{"formula": "amorphous silicon nitride with excess silicon and 13 at.% incorporated H (SiN:H, simulated as Si₅₂N₅₆H₁₆)", "case": "one HF molecule", "xc": "PBE0-D3(BJ) on r2SCAN+rVV10 geometries", "remark": "not checked against measurements; the glass is a bond-switching model; for the intact gas, which may also react with the glass", "solution energy E_sol at the lowest-energy site (gas-phase reference, negative = bound, median over 5 simulation cells) [eV]": -0.54}
{"formula": "amorphous SiO₂ at a free-OH density of 1.4 nm⁻²", "case": "top Si atom (originally bonded to 4 O) carrying 4 CH3COO (the surface has 4 H on its O atoms), surface area of 1.45 nm² per cell", "xc": "r2SCAN+rVV10", "remark": "a state may be metastable; another Si also takes a fifth neighbour, which the equation doesn't show; one patch of a glass that a learned potential made; the site is in a strained three-membered ring; the surface is metastable, as it has a lower form", "outward relaxation of the Si atom [Å]": 2.46, "number of bonds still linking the Si atom to the surface": 0}
{"formula": "TiN", "sg": "Fm-3m", "case": "cleavage through a sheet of Ni on Ti sites in the (100) plane, 2.79 Ni per nm² or 1 per 4 primitive cells of the plane, neutral cell, cut between atomic planes 2.12 Å apart, with Ti and N outermost on both sides", "xc": "r²SCAN", "remark": "not checked against measurements", "change in rigid work of separation per Ni atom relative to the pure crystal [eV]": -0.14, "peak tensile stress in unrelaxed cleavage [GPa]": 30.4, "relative change in cohesive strength (peak traction) vs. the pure crystal [%]": -5.0}
{"formula": "cubic MgZn₇Se₈", "sg": "F-43m", "case": "In_Mg, ordered structure, atoms exchanged with the bulk elements", "xc": "HSE", "remark": "not checked against measurements", "midgap formation energy [eV]": 1.44, "most stable charge state with the Fermi level at midgap [e]": 1, "formation energy (charge +1, Fermi level at VBM) [eV]": 0.19}
{"formula": "the gas-phase ligand exchange Co(EtCp)2 + AlH3 → CoH(EtCp) + AlH2(EtCp)", "xc": "transition-state theory with Eckart tunneling on PW6B95-D3(BJ)//ωB97X-D3(BJ)", "remark": "not checked against measurements; needs a change of spin, so may be far slower; another path, which needs no crossing of spins, may set the rate; overstated, as the saddle lies below the reactants", "log10 of the high-pressure-limit rate constant (cm³ molecule⁻¹ s⁻¹) at 100 °C on the quartet surface": -16.6, "log10 of the high-pressure-limit rate constant (cm³ molecule⁻¹ s⁻¹) at 200 °C on the quartet surface": -14.2, "log10 of the high-pressure-limit rate constant (cm³ molecule⁻¹ s⁻¹) at 300 °C on the quartet surface": -12.9, "log10 of the high-pressure-limit rate constant (cm³ molecule⁻¹ s⁻¹) at 400 °C on the quartet surface": -12.5}
{"formula": "Ge(111) whose top-layer Ge atoms each carry one H", "case": "etch step (*Ge)SiHCl2 + H(g) → *Ge• + SiH2Cl2(g) (H• breaking the last Si-Ge back bond, from the Si side), surface area of 1.25 nm² per cell", "xc": "rev-vdW-DF2//r2SCAN+rVV10", "remark": "not checked against measurements", "energy of adsorption before the reaction step (negative if bound) [eV]": -0.03, "ΔE_rxn (separated reactants → separated products, most favourable site found) [eV]": -1.25}
{"formula": "Ga vacancy near the interface of SiO₂ on polar Al₀.₂₅Ga₀.₇₅N", "case": "interface 1 (SiO₂ against metal-polar (0001) Al₀.₂₅Ga₀.₇₅N), 5.8 Å into Al₀.₂₅Ga₀.₇₅N, bonded to 4 N", "xc": "TASK", "remark": "one site in one model; a broken-symmetry spin state; the same calculation in HSE06 missed its lab check", "U_eff (q = 0) [eV]": 0.21}
{"formula": "zircon-type ZrSiO₄", "case": "Ptᵢ, in the lowest-energy configuration along its migration path", "xc": "GGA-PBEsol", "remark": "a rival form or path lies close; not checked against measurements", "relaxation volume in charge state 0 [Å3]": 11.1}
{"formula": "hydroxylated α-Al2O3(0001), with 5.1 terminal OH and 5.1 bridging OH per nm²", "case": "N atom (in C4H13N2Si; bonded to 2 C and Si) of the adsorbed product of the step O-H* + SiH(NMe2)3 → O-SiH(NMe2)2* + HNMe2, coverage 0.73 per nm²", "xc": "HSE06 ΔSCF on r2SCAN+rVV10 geometries", "remark": "its lab check passed, but had no case like this; the product may have lower forms", "N 1s binding energy (referenced to the vacuum level of the adsorbate-free surface, calibrated to one measured line) [eV]": 403.93}
{"formula": "cubic InP", "sg": "F-43m", "case": "Cu interstitial at the P-core 30° Shockley partial dislocation, Burgers vector 1/6⟨112⟩, line along ⟨110⟩, glide plane (111), core structure: glide set, with its core atoms paired along the line, one defect per 16.7 Å of line", "xc": "r²SCAN", "remark": "this method missed its lab check in Si; includes the potential of a charged line, which depends on the cell", "defect–dislocation binding energy at E_F = E_V + 0.49 eV, positive for attraction [eV]": 0.77, "defect–dislocation binding energy at E_F = E_V + 0.99 eV, positive for attraction [eV]": 1.77}
{"formula": "β-Si₃N₄ (0001) covered by 6.0 F and 6.0 NH per square nanometre", "case": "surface F atom (bonded to Zr of the adsorbate; accepting 3 H bonds from N; 0.4 Å above the adsorbate-free surface's top heavy atom) beside reacted Zr(NMe2)4 (split into C6H18FN3Zr (with F from the slab, with no bond to the surface) and C2H6N (on Si)), 0.67 nm⁻² coverage", "xc": "PBEsol ΔSCF on r2SCAN+rVV10 geometries", "remark": "its lab check passed, but had no case like this; other products may be lower", "F 1s binding energy (referenced to the vacuum level of the adsorbate-free surface, calibrated to one measured line) [eV]": 689.65}
{"formula": "cubic Y₂O₃", "case": "Hf_Y-Oᵢ pair, most stable geometry for each charge state", "xc": "r²SCAN", "remark": "the supercell may bias an open shell's anisotropy; unreliable, as a carrier is only weakly bound; not checked against measurements", "minimum dE_f/dε over defect orientations for biaxial tensile strain in the (001) plane, q = -2, E_F at the VBM [meV/%]": -34, "max. slope of formation energy vs. (001) biaxial tensile strain across orientational variants of the defect, q = -2, E_F = VBM [meV/%]": -31, "strain derivative of the defect formation energy for uniaxial stress along [110] (tensile strain positive), charge state -2, E_F at the VBM, minimum over defect orientations [meV/%]": -31, "upper limit over orientations of the formation energy vs. tensile strain slope, uniaxial stress along [110], charge -2, Fermi energy at the valence band edge [meV/%]": 3}
{"formula": "bare m-ZrO₂(-111) surface", "case": "surface O atom (bonded to 2 Zr, and to Ti of the adsorbate; 0.1 Å above the adsorbate-free surface's top heavy atom) beside reacted Ti(OiPr)4 (split into C9H21O3Ti (on O and Zr) and C3H7O (on Zr)), 0.56 nm⁻² coverage", "xc": "r2SCAN ΔSCF on r2SCAN+rVV10 geometries", "remark": "its lab check passed, but had no case like this; other products may be lower", "O 1s binding energy (referenced to the vacuum level of the adsorbate-free surface, calibrated to one measured line) [eV]": 534.97, "O 1s binding energy shift relative to the substrate peak [eV]": -0.18, "initial-state contribution to the O 1s core-level shift relative to the substrate peak [eV]": -0.15, "O 1s final-state shift vs. the substrate line [eV]": -0.03}
{"formula": "the reaction Si2Cl6* → 2 SiCl3* on Co/Si-terminated CoSi2(110)", "xc": "harmonic transition-state theory on r2SCAN+rVV10//rev-vdW-DF2", "remark": "the same calculation in rev-vdW-DF2 missed its lab check on barriers; DFT didn't follow the whole path", "log10 of the rate constant of the forward reaction in s⁻¹ at 200 °C": 7.5, "log10 of the rate constant of the forward reaction in s⁻¹ at 300 °C": 8.3, "log10 of the rate constant of the forward reaction in s⁻¹ at 400 °C": 8.8, "log10 of the reverse reaction rate per site in s⁻¹ at unit coverages and 300 °C": -7.4, "log10 of the reactive sticking probability at 300 °C": -3.2}
{"formula": "the reaction Rh(cod)(Cp)* → Rh(cod)* + (Cp)* on Rh(211) precovered with 7.9 NH per nm²", "case": "1.78 nm² cell, cod: 1,5-cyclooctadiene", "xc": "RPBE//rev-vdW-DF2", "remark": "the reactant is unbound in this method, so this means little", "activation energy from the adsorbed reactant [eV]": 3.55}
{"formula": "hexagonal GeO₂", "case": "Al_Ge-F_O pair, most stable geometry for each charge state", "xc": "HSEsol", "remark": "its two charges lie on unlike sites or axes; not checked against measurements", "(+1/0) level relative to the valence band maximum [eV]": 0.53, "linear pressure coefficient of ε(+1/0) − E_VBM [meV/GPa]": 24, "pressure coefficient of the energy separation from the (+1/0) level up to the CBM [meV/GPa]": 21}